Computed values

Compound; Space group; Functional; Computed band gap with SOC [eV]
Hf₂MnCo; Fm3̄m, no. 225; DFT-r2SCAN; 0.00
HfCuGe; Pnma; DFT-r2SCAN; 0.00
TaZnGa₂; I4̄m2, no. 119; DFT-r2SCAN; 0.00
Ta₄Ru₅Al; P4/mmm, no. 123; DFT-r2SCAN; 0.00
HfMn₂Ga₅; I4/mmm, no. 139; DFT-r2SCAN; 0.00
Ca₂C₂I; P1̄, no. 2; DFT-HSE06; 0.00
La6SbSe5; C2/m; r2SCAN+rVV10; 0.00
Fe₂Pu₃N₆; I4/mmm, no. 139; DFT-r2SCAN; 0.00
NiAuAs₄; P2₁/c, no. 14; DFT-r2SCAN; 0.00
Li₂ScPaS₄; P2/m, no. 10; DFT-r2SCAN; 0.00
Ti₃PtBe₈; R3m, no. 160; DFT-r2SCAN; 0.00
Ta₆ReTc; I4/mmm, no. 139; DFT-r2SCAN; 0.00